cubic scandium fluoride by r2SCAN -> shear elastic modulus 44 GPa, elastic modulus 115 GPa
cubic double perovskite barium magnesium tungstate by r2SCAN -> shear elastic modulus 82 GPa, elastic modulus 205 GPa
Be$_{2}$ZnO$_{3}$ (space group Imm2) by r2SCAN -> shear elastic modulus 109 GPa, elastic modulus 276 GPa
SnGe$_{2}$O$_{6}$ (space group P4$_{2}$/mnm) by r2SCAN+rVV10 -> shear elastic modulus 126 GPa, elastic modulus 322 GPa